First-principles data

## yttrium manganese telluride YMnTe₃ in No. 2
r2SCAN+rVV10 results
density: 5.04 g/cm³
energy above competing phases: 112 meV/atom
cohesive energy: 4.03 eV/atom

## Ca₅GeP₂ in No. 11
r2SCAN results
density: 2.62 g/cm³
energy above competing phases: 20 meV/atom
cohesive energy: 3.72 eV/atom

## ordered In₀.₂₅Ga₀.₇₅N in No. 8
r2SCAN results
density: 6.41 g/cm³
energy above competing phases: 24 meV/atom
cohesive energy: 4.25 eV/atom

## Co₂Ge₃S₈ in No. 81
r2SCAN results
density: 3.51 g/cm³
energy above competing phases: 24 meV/atom
cohesive energy: 3.86 eV/atom

## thulium ytterbium sulfide Tm₂YbS₄ in No. 62
r2SCAN results
density: 6.76 g/cm³
energy above competing phases: -9 meV/atom
states at Fermi level: 0.32 per eV per atom

## Ba-V-Ag compound BaVAg₆ in No. 12
r2SCAN results
density: 8.21 g/cm³
energy above competing phases: 50 meV/atom
cohesive energy: 3.06 eV/atom
states at Fermi level: 0.47 per eV per atom

## Si₉CO₂₀ in No. 82
PBE0 results
density: 2.31 g/cm³
energy above competing phases: 53 meV/atom

## CaY₄Co₄RuC₅ in No. 84
r2SCAN results
density: 5.59 g/cm³
energy above competing phases: 62 meV/atom
cohesive energy: 5.73 eV/atom
states at Fermi level: 0.37 per eV per atom

## cadmium tin arsenide CdSn₂As₂ in No. 5
r2SCAN+rVV10 results
density: 5.66 g/cm³
energy above competing phases: 15 meV/atom
cohesive energy: 3.01 eV/atom
states at Fermi level: 0.00 per eV per atom

## Fe5Pt2 in R-3m
r2SCAN results
density: 12.09 g/cm³
energy above competing phases: 33 meV/atom
cohesive energy: 5.15 eV/atom
states at Fermi level: 0.57 per eV per atom

## FeIn₂Se₃S in No. 76
r2SCAN+rVV10 results
density: 5.55 g/cm³
energy above competing phases: 34 meV/atom
cohesive energy: 3.66 eV/atom

## scandium gallium titanium oxide Sc₂GaTiO₅ in No. 8
r2SCAN+U results
density: 3.97 g/cm³
energy above competing phases: 50 meV/atom
states at Fermi level: 0.04 per eV per atom